Calculated properties

We ran r2SCAN+rVV10 on Fe₄LaSr₃O₁₂ (#229) (remark: doubtful) and found that its spin polarization near the Fermi level is -0.74 %.